First-principles data

formula & functional & remark & minimum energy thermochemically required for the reaction at 0 K [eV] \\
\hline
the gas-phase dissociative ionization e⁻ + ScBr2(NH2) → ScBr(NH2) + Br⁺ + 2 e⁻ & r²SCAN-D4//ωB97X-D3(BJ) & not checked against measurements & 16.61 \\